DFT results

We ran HSE06 ΔSCF on r2SCAN+rVV10 geometries on a surface Ti atom (bonded to 5 O, and to O of the adsorbate; 0.7 Å below the adsorbate-free surface's top heavy atom) beside intact adsorbed EtOH on clean anatase TiO$_2$(101) (at a coverage of 0.86/nm²) (remark: its calibration, in a metal, may not carry over; less sure for a transition metal in a compound) and found that its Ti 2p3/2 core ionization energy (relative to the vacuum level of the surface with no adsorbate, calibrated using one experimental peak) is 463.72 eV.
When a Ti atom (bonded to 5 N at 2.02 to 2.21 Å and 1 H at 2.10 Å; bonded to the added H; in the electrode's outer plane) at H on O's site (2.0 Å into the monoclinic HfO2(010) from the electrode's outer plane) in a stack of TiN(001)/monoclinic HfO$_2$(010)/TiN(001) capacitor with excess oxygen (3.7 atoms/nm²) is calculated with r2SCAN ΔSCF (remark: atoms' shifts narrowly missed their lab check; one small model of the interface), the Ti 2p3/2 BE (vs. E$_F$, calibrated to one measured line) is 455.27 eV and the E$_B$(Ti 2p) − mean E$_B$(Ti 2p, defect-free electrode interior) is 0.30 eV.